Simulation summary

| compound | symmetry | system | functional | remark | result |
|---|---|---|---|---|---|
| tetragonal perovskite NbKO₃ | - | substitutional Co on the Nb site (Co(Nb)), 25% Co | hybrid DFT (HSE06) | - | net spin moment of the cell 2 μB; largest spin moment on one atom 1.256 μB |
| CdZnS2 | P3m1 | neutral Zn vacancy (site 1 of 3), 36-atom cell | DFT (PBEsol) | doubtful: the moment doesn't fit the electron count, so bands are partly filled on this k-mesh | net spin moment of the cell 0.916 μB; largest spin moment on one atom 0.092 μB |
| trigonal PdK₂F₆ | No. 164 | neutral F monovacancy (V(F)), 27-atom cell | MGGAC | - | net spin moment of the cell 0.998 μB; largest spin moment on one atom 0.723 μB |
| cubic NbCoSr₂O₆ | No. 225 | neutral Sr monovacancy (V(Sr)), 40-atom cell | DFT (PBEsol) | doubtful | net spin moment of the cell 2 μB |
| B3 BeSe | - | substitutional Co on the Be site (Co(Be)), 1 in 16 | DFT (PBEsol) | - | net spin moment of the cell 3.001 μB; largest spin moment on one atom 2.121 μB |
| tetragonal MnLiSb | No. 129 | neutral Sb antisite on the Mn site (Sb(Mn)), 24-atom cell | HLE16 | - | net spin moment of the cell 3.994 μB; largest spin moment on one atom 4.415 μB |
| KLaO2 | P63/mmc | Sr substituting for K, 1 in 8 | hybrid DFT (HSE06) | doubtful | net spin moment of the cell 0.000 μB; largest spin moment on one atom 0.000 μB |
| monoclinic Ti₂La₂SiO₉ | No. 12 | substitutional Bi on the Ti site (Bi(Ti)) (site 1 of 2), 1 in 4 | AM05 | doubtful | net spin moment of the cell 0.345 μB; largest spin moment on one atom 0.065 μB |
| orthorhombic MoPO₄ | No. 63 | substitutional vanadium on the Mo site, 1 in 8 | N12 | not the ground state; doubtful: the moment doesn't fit the electron count, so bands are partly filled on this k-mesh | net spin moment of the cell 18.37 μB; largest spin moment on one atom 2.473 μB |
| L12 PtFe₃ | - | substitutional Sn on the Pt site (Sn(Pt)), 1 in 8 | BEEF-vdW | doubtful | net spin moment of the cell 63.32 μB |
| monoclinic IrLiK₃O₄ | No. 15 | neutral K monovacancy (V(K)) (4-fold site), 36-atom cell | r2SCAN+D3(BJ)-ATM | - | net spin moment of the cell 11 μB; largest spin moment on one atom 1.285 μB |
| ilmenite-type TiZnO₃ | No. 148 | substitutional Y on the Ti site (Y(Ti)), 1 in 8 | DFT (PBEsol) | doubtful | net spin moment of the cell 0.445 μB; largest spin moment on one atom 0.028 μB |
| chalcopyrite AlAgS₂ | No. 122 | substitutional Ta on the Ag site (Ta(Ag)), 1 in 10 | DFT (r2SCAN) | - | net spin moment of the cell 4 μB; largest spin moment on one atom 1.798 μB |
| scheelite WCaO₄ | - | substitutional Y on the Ca site (Y(Ca)), 25% Y | SCAN+rVV10 | - | net spin moment of the cell 1 μB; largest spin moment on one atom 0.352 μB |
| α-Cu3V2O8 | P-1 | Si substituting for V, 1 in 4 | optPBE-vdW | doubtful: the moment doesn't fit the electron count, so bands are partly filled on this k-mesh | net spin moment of the cell 4.006 μB; largest spin moment on one atom 0.563 μB |
| rhombohedral Sb₂Se₂Te | No. 166 | substitutional Nb on the Sb site (Nb(Sb)), 1 in 14 | rVV10 | doubtful: the moment doesn't fit the electron count, so bands are partly filled on this k-mesh | net spin moment of the cell 1.748 μB; largest spin moment on one atom 0.842 μB |